ωB97X-D3(BJ) run on gas-phase reaction MoH2Cp2 + SiF(OSiH3)3 → MoHCp2F + SiH(OSiH3)3, second reactant: a molecular model of a fluoride; surface modeled: silica finished: entropy change of the reaction at 298 K and 1 bar = 3.2 J/(mol K), zero-point vibrational energy contribution to the heat of reaction = 1.3 kJ/mol
ωB97X-D3(BJ) run on reaction Nb(CH3O)5(g) + Si2H6(g) → Nb(CH3O)4(SiH3)(g) + SiH3OCH3(g) finished: entropy change of the reaction at 298 K and 1 bar = 21.9 J/(mol K), zero-point vibrational energy contribution to the heat of reaction = 2.8 kJ/mol
ωB97X-D3(BJ) run on gas-phase abstraction Cu(iPr-amd) + OH → Cu(CH3CH(CH3)NC(CH3)NC(CH3)CH3) + H2O, iPr-amd: N,N'-diisopropylacetamidinate finished: entropy change of the reaction at 298 K and 1 bar = 1.9 J/(mol K), zero-point vibrational energy contribution to the heat of reaction = -0.1 kJ/mol
ωB97X-D3(BJ) run on SiH3CH2 + H2O abstraction channel of the gas-phase SiH3CH3 + OH reaction finished: entropy change of the reaction at 298 K and 1 bar = 19.9 J/(mol K), zero-point vibrational energy contribution to the heat of reaction = -3.4 kJ/mol